{"compound": "tetragonal Al5ScTi2", "space_group": "I4/mmm", "system": "interstitial carbon atom", "method": "r2SCAN", "binding energy (BE) of one additional C atom [eV]": 0.39, "V(host + one C atom) − V(host) [Å³]": 5.9, "change in the cell's net magnetic moment due to a single carbon interstitial [μ_B]": 1.71}